Hf2NO (space group R-3m)
functional: LDA
enthalpy of formation: -2.6 eV/atom